Simulation summary

P-3m1 hexagonal La<sub>2</sub>O<sub>3</sub> (0001) film, free-standing, 6 cation layers, indexed on a 3.9 × 3.9 × 6.1 Å cell, 2×2 cell, bare, doped with 1 Lu for La per 53 Å² cell, dopants in the middle layers
functional: r2SCAN+rVV10
remark: not checked against measurements
ECN_av(Lu): 4.9
⟨d<sub>bond</sub>⟩ of Lu: 2.240 Å
⟨q<sub>Bader</sub>⟩ of Lu: 2.09 e
avg. bond-vector change (far from dopants): 0.04 Å

elementary step Al(CH<sub>3</sub>)Cl* + * → AlCl* + CH<sub>3</sub>* on Rh(100)
functional: rev-vdW-DF2
remark: this method missed its lab check; the saddle is mainly another motion than the bond's breaking
activation energy from the adsorbed reactant: 0.23 eV